DFT results

## MgBiIO6 in P312
r2SCAN meta-GGA results
nearest-neighbour I–O distance: 1.89 Å
nearest-neighbour Mg–O distance: 2.06 Å
nearest-neighbour Bi–O distance: 2.38 Å

## Y-Cu-Ga compound Y2CuGa3 in Fmmm
r2SCAN meta-GGA results
nearest-neighbour Cu–Ga distance: 2.43 Å
nearest-neighbour Y–Ga distance: 3.07 Å

## francium lithium americium iodide Fr2LiAmI6 in Fm-3m
r2SCAN+rVV10 results
nearest-neighbour Li–I distance: 2.94 Å
nearest-neighbour Am–I distance: 3.06 Å
nearest-neighbour Fr–I distance: 4.24 Å

## barium ruthenium tungsten oxide Ba4Ru2WO12 in R3m
r2SCAN meta-GGA results
nearest-neighbour W–O distance: 1.81 Å
nearest-neighbour Ru–O distance: 1.84 Å
nearest-neighbour Ba–O distance: 2.73 Å

## actinium cobalt oxide AcCo4O8 in C2/m
r2SCAN+U results
nearest-neighbour Co–O distance: 1.86 Å
nearest-neighbour Ac–O distance: 2.48 Å

## barium zinc uranium oxide Ba3ZnU2O9 in P-3m1
r2SCAN+U results
nearest-neighbour U–O distance: 2.10 Å
nearest-neighbour Zn–O distance: 2.14 Å
nearest-neighbour Ba–O distance: 2.93 Å

## Sc-Mg-Rh-Ir compound Sc4MgRhIr2 in R-3m
r2SCAN meta-GGA results
nearest-neighbour Sc–Rh distance: 2.73 Å
nearest-neighbour Sc–Ir distance: 2.78 Å
nearest-neighbour Sc–Mg distance: 2.87 Å

## V-Ni-Rh-Zn compound VNiRhZn in P4mm
r2SCAN meta-GGA results
nearest-neighbour Ni–Zn distance: 2.49 Å
nearest-neighbour V–Ni distance: 2.53 Å
nearest-neighbour V–Rh distance: 2.54 Å